Compound & Symmetry & Method & Result \\
\hline
AlBeCuSi2S7 & P3_1 & r²SCAN & ρ 2.45 g/cm3; decomposition energy (negative if stable) 87 meV per atom; cohesive energy 4.26 eV per atom \\
film of F-43m ZnTe(111)A on I222 Ag2BaSnSe4(010), lattice match 2 & - & r2SCAN+rVV10 & work of separation per unit area 0.751 J m⁻²; shortest interfacial contact distance 2.43 Å; interface dipole 0.0107 eV \\